| Formula | Symmetry | Method | Remark | E_form [eV per atom] |
|---|---|---|---|---|
| lithium iridium rhenium oxide Li2IrReO6 | No. 148 | revTPSS | doubtful: it includes the strain energy of another functional's geometry | -1.42 |
| intermetallic Ag2CuSn | No. 225 | DFT-PBEsol | - | 0.09 |